First-principles data

| formula | space group | case | method | remark | result |
|---|---|---|---|---|---|
| ZrBaN₂ | P4/nmm | - | r²SCAN | - | high-frequency relative permittivity 6.78; lattice contribution to the permittivity ε_latt 23.2; refractive index 2.60; birefringence Δn 0.045; R (below Eg) 0.198; electronic polarizability αe 11.5 Å³ per formula unit |
| BaSrO2 | P4/mmm | electrons | HSE06 + SOC | - | Seebeck coefficient α for a doping density of 1e+18/cm³ at 600 K -602 μV K⁻¹; Seebeck coefficient α for a doping density of 1e+19/cm³ at 600 K -405 μV K⁻¹; Seebeck coefficient α for a doping density of 1e+20/cm³ at 600 K -215 μV K⁻¹; Seebeck coefficient α for a doping density of 1e+21/cm³ at 600 K -69 μV K⁻¹ |
| AuMg₂Sr | Cmcm | - | PBEsol + SOC | - | ρ(300 K) 25 μΩ-cm |
| terbium disulfide (TbS₂) | P2₁/c | negative charge carriers (e⁻) | r²SCAN + SOC | The undoped crystal's own electrons and holes change the coefficient by 10 μV/K or more up to 10¹⁸ per cm³ at 600 K and up to 10¹⁹ at 900 K, and the second set's often at heavier doping and lower temperature too. Those values hang on the gap, and on giving electrons and holes the same relaxation time. r2SCAN usually makes a gap too narrow. In the DFT code and without spin-orbit coupling, HSE06 gives these bands a gap of 1.06 eV | Seebeck coefficient α for a doping density of 1e+18/cm³ at 300 K -371 μV K⁻¹; Seebeck coefficient α for a doping density of 1e+19/cm³ at 300 K -183 μV K⁻¹; Seebeck coefficient α for a doping density of 1e+20/cm³ at 300 K -53 μV K⁻¹ |
| VCu₃Te₃S | R3m | - | r²SCAN | - | formation energy per atom -0.4 eV atom⁻¹ |
| SnZnAg₂TeS₃ | Cm | - | r²SCAN + SOC | The undoped crystal's own electrons and holes change the coefficient by 10 μV/K or more up to 10¹⁹ per cm³ at 600 K and up to 10²⁰ at 900 K, and the second set's often at heavier doping and lower temperature too. Those values, of which some even have their sign reversed, hang on the gap, and on giving electrons and holes the same relaxation time. r2SCAN usually makes a gap too narrow. HSE06 gives these bands a gap of 0.89 eV | Seebeck coefficient S of the undoped material at 300 K -346 μV K⁻¹; Seebeck coefficient S of the undoped material at 600 K -162 μV K⁻¹; Seebeck coefficient S of the undoped material at 900 K -111 μV K⁻¹ |
| chromic chloride (CrCl₃) | C2/m | - | r²SCAN+U+rVV10 | - | specific heat cv at 298 K 0.567 kJ/(kg K) |
| FeMn₂F₆ | P4₂/mnm | at 300 K | r²SCAN+U | - | lattice contribution to the thermal conductivity 5.8 W m⁻¹ K⁻¹; isotopically pure lattice thermal conductivity 5.8 W m⁻¹ K⁻¹; lattice thermal conductivity including grain-boundary scattering (100 nm grains) 4.8 W m⁻¹ K⁻¹; lattice thermal diffusivity 2.1 mm²/s; isochoric heat capacity per unit volume 2.82 MJ/(m³ K); anharmonic linewidth/frequency (heat-capacity-weighted, %) 3.5 |